First-principles data

Within LAK + Landauer transport, the Σ43 (761)[-111] symmetric tilt grain boundary in bcc Mo (remark: the same calculation in r2SCAN missed its lab check; may not be converged) is found to have a specific resistance of 0.653 fΩ m², a mean electron reflection probability of 42.4 % and a Landauer conductance per area of 0.6490 ×10¹⁵ S/m².

subsurface O_i beneath Ni/Si-terminated NiSi(111) (axes b < a < c, the most weakly bound atom of an adsorbed layer of 5.2 O atoms/nm² (4 per cell), with the others left on the surface, most stable site 2.15 to 4.3 Å deep) was studied in r2SCAN+rVV10 on rescaled rev-vdW-DF2 geometries (remark: the same calculation in rev-vdW-DF2 missed its lab check on pure metals; the layer reconstructs the surface, and other reconstructions may be lower), where its energy relative to O on the surface equals 2.75 eV.

Within transition-state theory on rev-vdW-DF2//r2SCAN+rVV10, the reaction C3H9OSi* + H* → C3H10OSi at a full inhibitor layer of hexamethyldisilazane (bound by SiMe3(NHSiMe3) + H* → SiC3H9* + SiC3H11N; 2.7 per nm²) on non-crystalline Al<sub>2</sub>O<sub>3</sub> with 7.2 surface OH groups per square nanometer (1.11 nm² supercell) (remark: r2SCAN+rVV10 missed its lab check on layers' densities and losses; one patch of a glass that a learned potential made; the slab has a lower form) is found to have a log10 of the net rate per site in s⁻¹, ignoring competing reactions (150 °C) of 6.2, a log10 of the net rate per site in s⁻¹, ignoring competing reactions (250 °C) of 8.6, a log10 of the net rate per site in s⁻¹, ignoring competing reactions (350 °C) of 10.1 and a log10 of the net rate per site in s⁻¹, ignoring competing reactions (450 °C) of 10.9.

wz-AlN:Mg,Hf with 16.7% Mg and 16.7% Hf as percentages of all cation sites ((0001) film, +2% biaxial strain, one Al<sub>32</sub>Mg<sub>8</sub>Hf<sub>8</sub>N<sub>48</sub> SQS, single-domain) was studied in r2SCAN+rVV10 (remark: not checked against measurements), where its piezoelectric constant e33 equals 3.10 C/m², its piezoelectric constant e31 equals -0.64 C/m², its piezoelectric constant e15 equals -0.15 C/m² and its piezoelectric constant e31,f of a clamped film equals -2.75 C/m².

RuO4 adsorbed on a full inhibitor layer of butanethiol (bound by BuSH → C4H9S* + ½ H2; 5.7 per nm²) on clean ruthenium (0001) surface (in-plane cell area 1.57 nm², pressure of the gas 10 Pa) was studied in transition-state theory on r2SCAN+rVV10 (remark: not checked against measurements; each molecule is taken to wait as the bound ion; it binds more strongly between the inhibitors; the adsorbed precursor is ionized, so this holds only at about one per cell; with estimated vibrations), where its log10 of the equilibrium fractional coverage by the intact molecule, ignoring reactions (250 °C) equals -0.5.

Within DFT-r2SCAN, an O atom (bonded to 1 Ga and 3 Zn; 3.76 Å from the defect) at an O vacancy (charge +2; the missing O was bonded to 1 In, 1 Ga and 1 Zn; nearest metals Ga at 2.2 Å, In at 2.3 Å, Zn at 2.3 Å, Zn at 2.7 Å and Zn at 3.2 Å) in amorphous InGaZnO4 (cooled at 3 K/ps) (remark: not checked against measurements; a learned potential made the glass; without the cell's charged background, about 0.2 eV higher per unit of positive charge; with the core hole its sign may differ) is found to have an initial-state O 1s binding-energy shift (relative to its element's mean in the defect-free film) of 0.29 eV and an initial-state O 1s binding-energy shift (relative to the same atom without the defect) of 0.09 eV.

Within ωB97M-V/C-PCM//B3LYP-D4, Ge–H bond cleavage in Ge(OH)<sub>3</sub>-H by OH⁻ in aqueous solution (1 M etchant, 3 more waters treated explicitly, associative channel) (remark: this method missed its lab check) is found to have a Gibbs energy of the product complex relative to the separated reactants (25 °C) of -22.8 kJ/mol.

Ca in place of Al at the 180° domain wall on (21-30) in wurtzite AlN (an IDB* with a kink every 2½ cells, whose step moves those kinks, charge -1, one defect per 82 Å² of wall) was studied in LDA on r2SCAN+rVV10 geometries (remark: not checked against measurements; uncorrected for its images' field, which can attract the wall), where its barrier for the wall to step through the defect (easier direction) equals 0.755 eV, its barrier for the wall to step through the defect (harder direction) equals 0.789 eV, its highest overall climb for the wall to pass the defect (easier direction) equals 1.233 eV and its highest overall climb for the wall to pass the defect (harder direction) equals 1.259 eV.